First-principles data

r2SCAN meta-GGA predicts that Ag4 Mg9 Sc11 (Cmmm) has an average QTAIM charge of Sc of 1.12 e and an average QTAIM charge of Ag of -2.72 e.
r²SCAN+rVV10 predicts that Br6 Ho1 K3 (P21/c) has an average QTAIM charge of K of 0.85 e, an average QTAIM charge of Ho of 2.04 e and an average QTAIM charge of Br of -0.77 e.
r2SCAN meta-GGA gives Ca2Cu4Ga3Ge (P-4m2) an average QTAIM charge of Ca of 1.41 e, an average QTAIM charge of Cu of -0.46 e, an average QTAIM charge of Ga of -0.18 e and an average QTAIM charge of Ge of -0.43 e.
r2SCAN meta-GGA gives Ag1 Co2 Y2 (P4/mbm) an average QTAIM charge of Y of 1.57 e, an average QTAIM charge of Co of -1.09 e and an average QTAIM charge of Ag of -0.95 e.
r²SCAN+rVV10 gives Cl2 Cs5 Sb1 Se4 (Amm2) an average QTAIM charge of Cs of 0.82 e, an average QTAIM charge of Sb of 1.25 e, an average QTAIM charge of Se of -0.91 e and an average QTAIM charge of Cl of -0.86 e.
r2SCAN meta-GGA gives K3 O7 P2 Tl1 (C2221) an average QTAIM charge of K of 0.87 e, an average QTAIM charge of Tl of 0.80 e, an average QTAIM charge of P of 3.84 e and an average QTAIM charge of O of -1.59 e.
r2SCAN meta-GGA gives Cu3Au2Al2 (C2/m) an average QTAIM charge of Cu of -0.05 e, an average QTAIM charge of Au of -1.67 e and an average QTAIM charge of Al of 1.74 e.
r²SCAN+rVV10 gives Cr1 P1 S3 Se1 (C2/m) an average QTAIM charge of Cr of 1.34 e, an average QTAIM charge of P of 1.29 e, an average QTAIM charge of Se of -0.37 e and an average QTAIM charge of S of -0.75 e.
r2SCAN meta-GGA predicts that Ru1 Sc2 Zr1 (Imm2) has an average QTAIM charge of Sc of 1.26 e, an average QTAIM charge of Zr of 0.04 e and an average QTAIM charge of Ru of -2.56 e.
r2SCAN meta-GGA predicts that ordered Ba1.5Sr1.5Au2 (Amm2) has an average QTAIM charge of Ba of 1.11 e, an average QTAIM charge of Sr of 0.94 e and an average QTAIM charge of Au of -1.54 e.
r2SCAN meta-GGA gives H1 P1 U1 (P-6m2) an average QTAIM charge of U of 1.85 e, an average QTAIM charge of P of -1.31 e and an average QTAIM charge of H of -0.54 e.
r2SCAN meta-GGA predicts that VCoRu2 (P4/mmm) has an average QTAIM charge of V of 1.17 e, an average QTAIM charge of Co of -0.12 e and an average QTAIM charge of Ru of -0.52 e.